Ru in P6$_3$/mmc, no. 194, under negative hydrostatic pressure; r2SCAN; triaxial modulus 3B (three times the bulk modulus): 1014 GPa